First-principles data

Q: What does PBE0-D3(BJ) give for gaseous Se(NEtMe)2?
A: The Se-N distance (centre to ligand) is 1.828 Å, the intrinsic atomic orbital charge on the central Se is 0.43 e and the Bader charge on the central Se is 0.74 e.